r2SCAN on HSE06 geometries run on β-Si3N4 in P63/m, Mn on Si's site, charge +1, spin 1, about Cs symmetry, nucleus: N with 1 Mn at 1.77 Å and 2 Si at 1.77 Å, 1.77 Å from the atom with the most spin (remark: in a test radical the isotropic part was over 25% off the all-electron value) finished: isotropic ¹⁴N hyperfine coupling a = -2.28 MHz, axial ¹⁴N hyperfine coupling b (A∥ = a + 2b) = -1.32 MHz